[HSE06 on r²SCAN geometries] InN (P6_3mc, No. 186), O solute atom at an N lattice site near the I2 SF on (0001), charge +1 (remark: not checked against measurements): segregation energy (on the site nearest the fault plane, negative if bound, from the side of the polar fault on which the guest's energy is lower) = 0.082 eV, segregation energy (on the lowest site near the fault, negative if bound, from the side of the polar fault on which the guest's energy is lower) = -0.006 eV
[rev-vdW-DF2//r²SCAN+rVV10] (0001)-oriented β-Si3N4 covered by OH and NH species at respective areal densities of 6.0 and 6.0 per nm², etch step (*N)2(*NH)Si(OH) + HF(g) → (*N)2SiF(OH)···*NH2 (HF adding across the Si-N back bond (to *NH)), 1.50 nm² cell (remark: r2SCAN+rVV10 missed its lab check on barriers; the surface is metastable, as it has a lower form): activation barrier (from the adsorbed state) = 1.06 eV, transition-state energy (relative to the separated reactants) = 0.53 eV, reverse barrier (from an intermediate) = 0.20 eV
[RPBE on rescaled r²SCAN geometries] Rh (Fm-3m, No. 225), self-supporting film (orientation (100), thickness 0.76 nm), 4 atomic layers, with 6.9 Cl atoms/nm² adsorbed in an ordered layer on the top face: density of states at the Fermi level (per atom of the conductor) = 1.84 states/(eV atom)
[r2SCAN] amorphous Ga-Zn oxide (Ga:Zn = 5:1), O atom (bonded to 3 Ga; 2.67 Å from the defect) at an O vacancy (charge +2; the missing O was bonded to 1 Ga and 2 Zn; nearest metals Ga at 2.3 Å, Zn at 2.9 Å, Ga at 2.9 Å, Zn at 2.9 Å and Ga at 3.3 Å) (remark: not checked against measurements; a learned potential made the glass; without the cell's charged background, about 0.2 eV higher per unit of positive charge; with the core hole its sign may differ): initial-state O 1s binding-energy shift (relative to its element's mean in the defect-free film) = 0.51 eV, initial-state O 1s binding-energy shift (relative to the same atom without the defect) = 0.26 eV